{"formula": "a free-standing (100) film of 6 cation layers cut from polar orthorhombic (Pca21) Hf0.5Zr0.5O2", "case": "polar axis c, Hf and Zr in alternate planes, 1×2 cell, bare, doped with 2 N for O and 1 O vacancy per 51 Å² cell, dopants in the middle layers", "xc": "r²SCAN on r²SCAN+rVV10 geometries", "remark": "not checked against measurements; the doped film is only metastable", "ΔE_sol (reactant NH3, product H2O) [eV per N]": 3.282}
{"formula": "a free-standing (100) film of 6 cation layers cut from polar orthorhombic (Pca21) HfO2", "case": "polar axis c, 1×2 cell, bare, doped with 2 N for O and 1 O vacancy per 51 Å² cell, dopants in the second cation layer", "xc": "r²SCAN on r²SCAN+rVV10 geometries", "remark": "not checked against measurements", "ΔE_sol (reactant NH3, product H2O) [eV per N]": 3.160, "change in vacuum-level offset upon doping (face nearer the dopants minus far face) [eV]": 0.24}